According to HSEsol, NaLa2RuO6 (space group C2/m) (remark: not the ground state) has a net spin moment of 0.3 μB/atom. According to DFT (PBEsol), Si4CGe3 (space group P3m1) has a density of states within about 0.2 eV of the Fermi energy of 0.145 states/eV per atom. At the rev-vdW-DF2 level, Na3Ag2AuF6 (space group C2/m) (-0.8% biaxial strain in the (001) plane) shows an E(ε) − E(0) of 0.210 meV atom⁻¹ and a half-trace of the in-plane stress tensor (compression negative) of -0.363 GPa. According to PET-OMAD-S (machine-learned potential), ordered Ge0.75Sn0.25O2 (space group Pmmm) (remark: without LO-TO splitting) has a highest-frequency Γ mode without LO–TO splitting of 830 1/cm. According to DFT-LDA, InLaYAl (space group F-43m) has a calculated bandgap of 0.0 eV. According to DFT (PBEsol), KCa2InCl6 (space group R3) (on the lattice of KCa2InBr6) has a wavenumber of the lowest-lying optical phonon at the Brillouin zone centre (negative if imaginary) of 12.35 1/cm, a one-third of the trace of the high-frequency dielectric tensor of 2.787, a mean long-wavelength refractive index of 1.669 and a birefringence n∥ − n⊥ relative to the optic axis of -0.007. According to HSE06 hybrid DFT, Mg2SeTe (space group P4/mmm) (+3.38% shear strain between [100] and [001]) has a calculated bandgap of 1.3 eV. At the rSCAN level, MnSn2 (space group P4/mmm) (remark: not the ground state; doubtful: it includes the strain energy of another functional's geometry) shows a ΔHf of 0.1 eV atom⁻¹. Experiment gives MnSn2 (tetragonal, I4/mcm) a formation enthalpy of -0.0947 eV/atom (298 K). At the DFT (PBEsol) level, TiTa2V3N6 (space group P3m1) shows a wavenumber of the lowest-lying optical phonon at the Brillouin zone centre (negative if imaginary) of 78.48 1/cm, a 300 K lattice-scattering resistivity in the basal plane of 25.86 uOhm cm, a c-axis electron-phonon resistivity at 300 K of 230.8 uOhm cm, a λ of 0.229 and an electron mean free path λ (300 K) of 11.82 nm. According to HSE06+D3(BJ), Te4As3PI4 (space group P3m1) has a calculated direct gap Eg,dir of 1.463 eV. According to PET-OMAD-S (machine-learned potential), GeSn2Se2Te (space group P3m1) has a volume of 26 A^3/atom. At the HSE06 hybrid DFT level, Na2CdSnTe4 (space group I-4) shows an electron band mass of 0.26 mₑ. According to DFT (PBEsol), TiVTa6 (space group P4/mmm) has an electron-phonon resistivity at 300 K of 28 uOhm cm. According to DFT (PBEsol), PdAgN2 (space group P63/mmc) has a density of states within about 0.2 eV of the Fermi energy of 0.810 states/eV per atom, a Hill shear modulus of 43.86 GPa, a Hill-averaged Young's modulus of 121.6 GPa, a stiffness matrix element C11 of 215.3 GPa, a stiffness matrix element C12 of 136.4 GPa and a stiffness matrix element C13 of 134.7 GPa. At the HSE06 hybrid DFT level, CdIn2SnAs4 (space group I-42m) shows a calculated direct gap Eg,dir of 0.323 eV. At the PET-OMAD-S+D3(BJ) (machine-learned potential) level, Cu2GaAlO4 (space group P-6m2) shows a wavenumber of the lowest-lying optical phonon at the Brillouin zone centre (negative if imaginary) of 30.18 1/cm, an average lattice thermal conductivity at 300 K of 25.47 W/mK, a κL perpendicular to c at 300 K of 24.07 W/mK, a lattice thermal conductivity κL along c at 300 K of 28.27 W/mK and an average κL at 300 K (isotopically pure) of 25.76 W/mK. At the PET-OMat-S (machine-learned potential) level, Sc3Ni2Zn (space group P4/mmm) (-1.2% biaxial strain in the (100) plane) shows a volume of 17 A^3/atom. According to LMBJ, ScSbO4 (space group Cmmm) has an electron band mass of 0.45 mₑ. At the HSE06+BSE level, Fr2CaCl4 (space group I4/mmm) shows a binding energy of the first direct exciton of 0.881 eV, a first bright exciton energy EX of 5.284 eV and an index of refraction at 589 nm (excitons included) of 1.781. At the WC level, wurtzite MgTe (space group P63mc) (+1.5% biaxial strain in the (0001) plane, other dimensions held) shows a calculated bandgap of 2.2 eV. In the lab, unstrained MgTe (β, wurtzite, P63mc) shows a band gap of 3.49 eV (direct). According to DFT (PBEsol), HfNi2Ga (space group Immm) has a density of states within about 0.4 eV of the Fermi energy of 0.649 states/eV per atom and a maximum zone-centre vibrational frequency of the computational cell of 205.3 1/cm. According to DFT (PBEsol), Fe7Ga (space group Fm-3m) (remark: doubtful: the cell isn't fully relaxed) has a calculated bandgap of 0.0 eV. According to DFT (PBEsol), PtCu2Al (space group Pmm2) has a volume of 13 A^3/atom. According to r2SCAN+SOC, ordered In0.2Ga0.8P (space group I-4m2) has a ΔHf of -0.5 eV atom⁻¹. According to r2SCAN meta-GGA, Cu4SnSb (space group P4/mmm) has a density of states within about 0.2 eV of the Fermi energy of 0.331 states/eV per atom. According to rVV10, HfMoPtS6 (space group P3m1) has a density of states within about 0.2 eV of the Fermi energy of 0.206 states/eV per atom, a Hill shear modulus of 30.28 GPa, a Hill-averaged Young's modulus of 74.75 GPa, a stiffness matrix element C11 of 151.7 GPa, a stiffness matrix element C12 of 36.85 GPa and a stiffness matrix element C13 of 18.51 GPa. According to DFT (PBEsol), CaCoPtO6 (space group P312) has a density of states within about 0.2 eV of the Fermi energy of 0.546 states/eV per atom, a spin polarization around the Fermi energy of -38.16 %, a Hill shear modulus of 48.66 GPa, a Hill-averaged Young's modulus of 127.6 GPa, a stiffness matrix element C11 of 234.4 GPa and a stiffness matrix element C12 of 121.2 GPa. At the DFT-LDA level, ordered Ga0.5Al0.5P (space group Pmm2) shows a volume of 20 A^3/atom. According to HISS+SOC, LiLuPtSn (space group F-43m) has a calculated direct gap Eg,dir of 1.676 eV and a mh* (harmonic average over directions) of 0.237 mₑ. At the PBEsol+D3 level, ordered ZnSe0.5Te0.5 (space group P-4m2) shows a ΔHf of -0.5 eV atom⁻¹. According to DFT (PBEsol), NaY2AgSe4 (space group P2/m) (at 2 GPa) (remark: without LO-TO splitting) has a highest-frequency Γ mode without LO–TO splitting of 224 1/cm. At the HSE06 hybrid DFT level, Co3NiCu8 (space group P-3m1) (remark: doubtful: the result may have an error that comes from the set-up or the analysis) shows a wavenumber of the lowest-lying optical phonon at the Brillouin zone centre (negative if imaginary) of -305.3 1/cm.